Computed values

compound & space group & system & method & remark & result \\
\hline
BaO4Sr & C2/m & - & vdW-DF2 & - & mean atomic volume 16.5 Å3/atom \\
LiLa2AuO2Se2 & P-4m2 & +0.8% biaxial strain in the (001) plane & LDA & - & energy difference ΔE with respect to the unstrained lattice 0.950 meV per atom; mean in-plane normal stress in the tension-positive convention 1.105 GPa \\
MgZnIn4O8 & F-43m & -2.25% uniaxial strain along [111], other dimensions held & HSE06 & - & calculated energy gap 3.32 eV \\
AlGaTe3 & Cc & - & LDA & doubtful: it includes the strain energy of another functional's geometry & ΔH_f -0.30 eV atom⁻¹ \\